DFT results

We ran transition-state theory on rev-vdW-DF2//r2SCAN+rVV10 on the reaction Hf(NMe2)4 → Hf(NMe2)3* + NMe2* (Hf(NMe2)4 = tetrakis(dimethylamido)hafnium) at a full inhibitor layer of butanethiol (bound by BuSH → C4H9S* + ½ H2; 6.5 per nm²) on clean NiAl (110) facet (0.92 nm² supercell, gas pressure 10 Pa) (remark: not checked against measurements; a surface atom is drawn up, over an unknown barrier; an inhibitor lifts off the surface, over an unknown barrier; an unconfirmed saddle; crowded by its periodic images; includes a rearrangement of the surface; with estimated vibrations) and found that its log10 of the surface reaction rate constant relative to the adsorbed state, k in s⁻¹, T = 250 °C is -10.7.